(448̄1)-twin boundary in WC-prototype TaN / r²SCAN (remark: a lower structure may exist) / distance from the center of the largest interstitial hole to the nearest nucleus 2.20 Å